Relaxed structures from a DFT study of CH3CHI adsorbed on Ru(0001) precovered with 2.9 CH2CHCH2 per nm²

They can include metastable forms and reference structures, such as a clean host or a free molecule. Learned potentials proposed many of the starting structures, and made any amorphous part.

A slab (C11H19IRu64), relaxed in rev-vdW-DF2 with the first 32 atoms held:
95
Lattice="10.8425 0 0 -5.4212 9.3898 0 0 0 25" pbc="T T F"
Ru 0 1.565 6
Ru 2.711 1.565 6
Ru 5.421 1.565 6
Ru 8.132 1.565 6
Ru -1.355 3.912 6
Ru 1.355 3.912 6
Ru 4.066 3.912 6
Ru 6.777 3.912 6
Ru -2.711 6.26 6
Ru 0 6.26 6
Ru 2.711 6.26 6
Ru 5.421 6.26 6
Ru -4.066 8.607 6
Ru -1.355 8.607 6
Ru 1.355 8.607 6
Ru 4.066 8.607 6
Ru 1.355 0.783 8.138
Ru 4.066 0.783 8.138
Ru 6.777 0.783 8.138
Ru 9.487 0.783 8.138
Ru 0 3.13 8.138
Ru 2.711 3.13 8.138
Ru 5.421 3.13 8.138
Ru 8.132 3.13 8.138
Ru -1.355 5.477 8.138
Ru 1.355 5.477 8.138
Ru 4.066 5.477 8.138
Ru 6.777 5.477 8.138
Ru -2.711 7.825 8.138
Ru 0 7.825 8.138
Ru 2.711 7.825 8.138
Ru 5.421 7.825 8.138
Ru 1.346 8.603 10.223
Ru 0.005 1.554 10.284
Ru 2.723 1.552 10.26
Ru 5.424 1.562 10.28
Ru 8.147 1.569 10.271
Ru -1.35 3.904 10.254
Ru 1.362 3.891 10.257
Ru 4.069 3.903 10.278
Ru 6.785 3.907 10.255
Ru -2.712 6.252 10.285
Ru 0 6.264 10.269
Ru 2.718 6.254 10.259
Ru 5.433 6.254 10.28
Ru -4.066 8.598 10.273
Ru -1.357 8.615 10.281
Ru 4.074 8.594 10.264
Ru 6.78 0.755 12.31
Ru 9.513 0.775 12.338
Ru -0.016 3.134 12.32
Ru 5.433 3.123 12.317
Ru 2.774 3.153 12.338
Ru 4.033 5.428 12.334
Ru -1.354 5.489 12.315
Ru -2.702 7.805 12.313
Ru -0.026 7.827 12.308
Ru 1.389 0.776 12.357
Ru 4.093 0.786 12.417
Ru 8.134 3.128 12.378
Ru 1.323 5.468 12.357
Ru 6.766 5.497 12.395
Ru 2.685 7.817 12.363
Ru 5.394 7.859 12.361
C 2.81 4.472 14.237
C 0.278 4.586 14.159
C 1.826 8.621 14.241
C 4.353 8.78 14.203
H 0.204 3.46 14.313
H 7.196 0.346 14.351
H 9.691 0.509 14.387
C 6.805 4.131 14.397
C 4.153 0.556 14.503
C 7.97 3.282 14.527
H 2.764 3.37 14.456
H 5.821 3.62 14.463
C 1.556 5.179 14.472
C 3.127 8.04 14.456
H -0.59 5.093 14.613
C 6.782 5.552 14.572
H 0.966 8.131 14.717
H 3.691 4.882 14.76
H 5.23 8.435 14.77
H -1.141 8.886 14.78
H 7.774 2.289 14.945
H 5.849 6.002 14.925
I 1.895 0.643 15.032
H -2.007 3.75 15.007
H -3.161 6.021 14.988
H 3.214 7.113 15.027
H 1.554 6.083 15.083
H 5.889 1.446 15.416
H 4.456 2.487 15.487
C 4.796 1.444 15.552
H 4.596 1.088 16.577

A slab (C11H19IRu64), relaxed in rev-vdW-DF2 with the first 32 atoms held:
95
Lattice="10.8425 0 0 -5.4212 9.3898 0 0 0 25" pbc="T T F"
Ru 0 1.565 6
Ru 2.711 1.565 6
Ru 5.421 1.565 6
Ru 8.132 1.565 6
Ru -1.355 3.912 6
Ru 1.355 3.912 6
Ru 4.066 3.912 6
Ru 6.777 3.912 6
Ru -2.711 6.26 6
Ru 0 6.26 6
Ru 2.711 6.26 6
Ru 5.421 6.26 6
Ru -4.066 8.607 6
Ru -1.355 8.607 6
Ru 1.355 8.607 6
Ru 4.066 8.607 6
Ru 1.355 0.783 8.138
Ru 4.066 0.783 8.138
Ru 6.777 0.783 8.138
Ru 9.487 0.783 8.138
Ru 0 3.13 8.138
Ru 2.711 3.13 8.138
Ru 5.421 3.13 8.138
Ru 8.132 3.13 8.138
Ru -1.355 5.477 8.138
Ru 1.355 5.477 8.138
Ru 4.066 5.477 8.138
Ru 6.777 5.477 8.138
Ru -2.711 7.825 8.138
Ru 0 7.825 8.138
Ru 2.711 7.825 8.138
Ru 5.421 7.825 8.138
Ru 2.713 1.54 10.229
Ru 8.148 1.57 10.241
Ru 4.076 8.601 10.246
Ru -0.011 1.568 10.267
Ru 5.418 1.556 10.288
Ru -1.348 3.918 10.255
Ru 1.361 3.912 10.27
Ru 4.073 3.895 10.264
Ru 6.789 3.913 10.26
Ru -2.704 6.247 10.281
Ru 0.004 6.244 10.306
Ru 2.712 6.256 10.267
Ru 5.417 6.252 10.274
Ru -4.056 8.609 10.271
Ru -1.353 8.614 10.278
Ru 1.373 8.606 10.255
Ru 1.36 0.8 12.29
Ru 6.75 0.751 12.337
Ru -0.002 3.123 12.306
Ru 2.722 3.087 12.304
Ru 5.436 3.127 12.303
Ru 6.767 5.494 12.323
Ru -2.75 7.828 12.322
Ru 0.041 7.839 12.33
Ru 5.436 7.807 12.313
Ru 9.491 0.785 12.364
Ru 8.125 3.117 12.36
Ru 1.362 5.424 12.379
Ru 4.106 5.407 12.362
Ru -1.355 5.489 12.405
Ru 2.736 7.807 12.37
Ru 4.129 0.756 12.512
C 5.592 0.159 13.898
H 0.118 8.373 14.115
H 2.849 3.181 14.22
C 2.883 4.334 14.229
C -2.762 4.909 14.311
H 7.098 5.471 14.345
C 4.123 8.668 14.317
H 5.1 8.116 14.382
C 9.575 0.694 14.525
C 8.027 3.478 14.489
C 4.226 4.813 14.459
C 1.584 4.913 14.492
C 2.936 7.876 14.504
H 4.956 4.005 14.637
C -1.598 5.698 14.561
I -3.038 9.383 14.651
H 0.84 4.154 14.769
H -1.751 6.744 14.832
H -0.335 1.139 14.879
H 7.087 3.076 14.882
H 3.103 6.883 14.905
H 8.676 1.104 14.987
H 8.906 3.067 14.997
H 2.104 8.387 14.99
H -0.788 5.21 15.106
H 4.409 5.663 15.125
H 1.503 5.819 15.099
C 5.673 0.728 15.308
H 5.365 1.784 15.312
H 6.702 0.682 15.708
H 5.023 0.19 16.018

A slab (C11H19IRu64), relaxed in rev-vdW-DF2 with the first 32 atoms held:
95
Lattice="10.8425 0 0 -5.4212 9.3898 0 0 0 25" pbc="T T F"
Ru 0 1.565 6
Ru 2.711 1.565 6
Ru 5.421 1.565 6
Ru 8.132 1.565 6
Ru -1.355 3.912 6
Ru 1.355 3.912 6
Ru 4.066 3.912 6
Ru 6.777 3.912 6
Ru -2.711 6.26 6
Ru 0 6.26 6
Ru 2.711 6.26 6
Ru 5.421 6.26 6
Ru -4.066 8.607 6
Ru -1.355 8.607 6
Ru 1.355 8.607 6
Ru 4.066 8.607 6
Ru 1.355 0.783 8.138
Ru 4.066 0.783 8.138
Ru 6.777 0.783 8.138
Ru 9.487 0.783 8.138
Ru 0 3.13 8.138
Ru 2.711 3.13 8.138
Ru 5.421 3.13 8.138
Ru 8.132 3.13 8.138
Ru -1.355 5.477 8.138
Ru 1.355 5.477 8.138
Ru 4.066 5.477 8.138
Ru 6.777 5.477 8.138
Ru -2.711 7.825 8.138
Ru 0 7.825 8.138
Ru 2.711 7.825 8.138
Ru 5.421 7.825 8.138
Ru 6.779 3.915 10.247
Ru 1.348 8.606 10.226
Ru 2.727 1.547 10.268
Ru -0.004 1.563 10.271
Ru 5.418 1.576 10.259
Ru 8.145 1.565 10.275
Ru -1.343 3.909 10.256
Ru 1.363 3.909 10.267
Ru 4.08 3.9 10.263
Ru -2.706 6.246 10.281
Ru 0.006 6.253 10.288
Ru 2.716 6.254 10.266
Ru 5.417 6.263 10.28
Ru -4.059 8.611 10.279
Ru -1.347 8.611 10.265
Ru 4.076 8.605 10.27
Ru 1.366 0.787 12.349
Ru 6.766 0.794 12.306
Ru -0.007 3.124 12.31
Ru 2.736 3.116 12.315
Ru 5.437 3.105 12.297
Ru 6.765 5.482 12.33
Ru -2.721 7.824 12.3
Ru 0.017 7.823 12.311
Ru 5.44 7.813 12.315
Ru 9.498 0.749 12.382
Ru 4.084 0.792 12.424
Ru 8.154 3.132 12.364
Ru 1.35 5.447 12.374
Ru -1.357 5.514 12.387
Ru 4.105 5.455 12.371
Ru 2.712 7.838 12.379
C 1.552 8.695 14.065
H 6.746 0.424 14.197
H 2.852 3.427 14.299
C 2.856 4.561 14.276
C -2.737 4.902 14.286
H 7.049 5.309 14.33
C 9.303 0.118 14.47
C 4.065 0.623 14.535
C 8.234 3.476 14.501
C 1.552 5.139 14.502
C 4.15 5.144 14.513
C -1.721 5.895 14.497
H 0.738 8.104 14.53
C 2.912 8.4 14.455
H -2.101 6.903 14.722
H 0.803 4.411 14.841
H 4.945 4.441 14.781
H -1.174 8.973 14.848
H 7.361 2.986 14.948
H 4.822 9.185 14.933
I 1.832 0.647 15.006
H 8.942 1.035 14.964
H -1.661 3.159 14.957
H -0.844 5.622 15.089
H 1.513 6.079 15.066
H 4.208 6.076 15.082
H 3.089 7.527 15.088
H 5.792 1.554 15.426
H 4.373 2.608 15.413
C 4.696 1.568 15.543
H 4.478 1.273 16.585

A slab (C11H19IRu64), relaxed in rev-vdW-DF2 with the first 32 atoms held:
95
Lattice="10.8425 0 0 -5.4212 9.3898 0 0 0 25" pbc="T T F"
Ru 0 1.565 6
Ru 2.711 1.565 6
Ru 5.421 1.565 6
Ru 8.132 1.565 6
Ru -1.355 3.912 6
Ru 1.355 3.912 6
Ru 4.066 3.912 6
Ru 6.777 3.912 6
Ru -2.711 6.26 6
Ru 0 6.26 6
Ru 2.711 6.26 6
Ru 5.421 6.26 6
Ru -4.066 8.607 6
Ru -1.355 8.607 6
Ru 1.355 8.607 6
Ru 4.066 8.607 6
Ru 1.355 0.783 8.138
Ru 4.066 0.783 8.138
Ru 6.777 0.783 8.138
Ru 9.487 0.783 8.138
Ru 0 3.13 8.138
Ru 2.711 3.13 8.138
Ru 5.421 3.13 8.138
Ru 8.132 3.13 8.138
Ru -1.355 5.477 8.138
Ru 1.355 5.477 8.138
Ru 4.066 5.477 8.138
Ru 6.777 5.477 8.138
Ru -2.711 7.825 8.138
Ru 0 7.825 8.138
Ru 2.711 7.825 8.138
Ru 5.421 7.825 8.138
Ru 0.007 1.546 10.261
Ru 2.726 1.565 10.289
Ru 5.41 1.559 10.276
Ru 8.136 1.554 10.252
Ru -1.343 3.913 10.251
Ru 1.365 3.908 10.272
Ru 4.066 3.912 10.258
Ru 6.778 3.916 10.261
Ru -2.708 6.259 10.284
Ru 0.01 6.251 10.26
Ru 2.717 6.261 10.272
Ru 5.426 6.254 10.279
Ru -4.048 8.601 10.271
Ru -1.356 8.6 10.261
Ru 1.385 8.597 10.251
Ru 4.075 8.601 10.26
Ru 1.368 0.767 12.343
Ru 6.791 0.796 12.286
Ru -0.044 3.118 12.306
Ru 2.697 3.134 12.323
Ru 8.109 3.104 12.282
Ru -1.318 5.381 12.346
Ru 4.066 5.507 12.316
Ru 0.066 7.827 12.311
Ru 2.71 7.815 12.306
Ru 5.437 7.839 12.345
Ru 4.086 0.767 12.386
Ru 9.407 0.778 12.361
Ru 5.417 3.115 12.368
Ru 1.409 5.461 12.44
Ru 6.796 5.468 12.385
Ru -2.658 7.773 12.395
C -0.556 4.364 14.211
H -0.02 8.095 14.242
C -1.086 8.516 14.249
H -0.253 3.262 14.275
C 5.438 4.748 14.347
C 9.105 0.834 14.424
C 1.938 4.696 14.437
H 4.536 5.404 14.388
C 4.27 0.527 14.534
C 5.251 3.34 14.512
H 2.054 3.592 14.525
C 0.603 5.203 14.511
C 6.674 5.424 14.547
C -2.135 7.577 14.503
H -1.823 6.559 14.733
I -5.053 9.292 14.741
H 4.262 3.023 14.848
H 5.204 0.988 14.851
H 9.265 1.806 14.918
H -1.432 4.449 14.869
H 6.599 6.446 14.911
H 2.718 8.314 14.874
H 6.074 2.82 15.02
H 7.469 4.835 15.018
H 2.706 5.255 14.974
H 0.436 6.144 15.042
H 3.392 0.877 15.088
H 7.153 0.369 15.173
H -2.917 7.927 15.187
C 2.757 9.356 15.249
H 3.025 9.339 16.322

A slab (C11H19IRu64), relaxed in rev-vdW-DF2 with the first 32 atoms held:
95
Lattice="10.8425 0 0 -5.4212 9.3898 0 0 0 25" pbc="T T F"
Ru 0 1.565 6
Ru 2.711 1.565 6
Ru 5.421 1.565 6
Ru 8.132 1.565 6
Ru -1.355 3.912 6
Ru 1.355 3.912 6
Ru 4.066 3.912 6
Ru 6.777 3.912 6
Ru -2.711 6.26 6
Ru 0 6.26 6
Ru 2.711 6.26 6
Ru 5.421 6.26 6
Ru -4.066 8.607 6
Ru -1.355 8.607 6
Ru 1.355 8.607 6
Ru 4.066 8.607 6
Ru 1.355 0.783 8.138
Ru 4.066 0.783 8.138
Ru 6.777 0.783 8.138
Ru 9.487 0.783 8.138
Ru 0 3.13 8.138
Ru 2.711 3.13 8.138
Ru 5.421 3.13 8.138
Ru 8.132 3.13 8.138
Ru -1.355 5.477 8.138
Ru 1.355 5.477 8.138
Ru 4.066 5.477 8.138
Ru 6.777 5.477 8.138
Ru -2.711 7.825 8.138
Ru 0 7.825 8.138
Ru 2.711 7.825 8.138
Ru 5.421 7.825 8.138
Ru 8.134 1.537 10.238
Ru 1.389 8.594 10.25
Ru -0.007 1.55 10.286
Ru 2.73 1.569 10.28
Ru 5.417 1.557 10.262
Ru -1.341 3.915 10.261
Ru 1.363 3.911 10.275
Ru 4.061 3.917 10.258
Ru 6.776 3.92 10.262
Ru -2.709 6.259 10.282
Ru 0.006 6.253 10.263
Ru 2.715 6.256 10.264
Ru 5.428 6.251 10.268
Ru -4.043 8.601 10.257
Ru -1.353 8.599 10.256
Ru 4.063 8.615 10.286
Ru 1.378 0.781 12.311
Ru 6.787 0.781 12.34
Ru -0.02 3.145 12.327
Ru 2.695 3.127 12.313
Ru 5.384 3.135 12.347
Ru 8.117 3.103 12.294
Ru -1.319 5.397 12.346
Ru 4.068 5.516 12.309
Ru 0.066 7.847 12.314
Ru 2.701 7.798 12.321
Ru 5.432 7.835 12.311
Ru 4.097 0.772 12.385
Ru 1.415 5.469 12.443
Ru 6.792 5.479 12.383
Ru -2.657 7.782 12.38
Ru 9.468 0.766 12.498
C 7.996 1.479 13.824
H 8.041 2.685 14.028
C -0.588 4.434 14.228
H -0.318 3.328 14.32
C 5.371 4.844 14.311
H 4.488 5.534 14.343
H -0.07 8.199 14.293
C -1.135 8.592 14.287
C 4.178 0.603 14.543
C 5.134 3.441 14.47
C 1.895 4.775 14.486
C 0.564 5.276 14.526
C 6.619 5.487 14.546
C -2.186 7.643 14.499
H 2.014 3.679 14.586
I -5.283 9.372 14.595
H 4.131 3.16 14.796
H -1.486 4.557 14.847
H -1.872 6.637 14.777
H 5.086 1.094 14.881
H 6.56 6.518 14.886
H 3.263 0.939 15.043
H 5.923 2.906 15.009
H 7.388 4.885 15.043
H 2.66 5.353 15.006
H 0.387 6.239 15.011
H -3.018 8.008 15.107
C 7.852 1.027 15.27
H 2.457 9.319 15.333
H 6.894 1.361 15.706
H 8.653 1.431 15.914
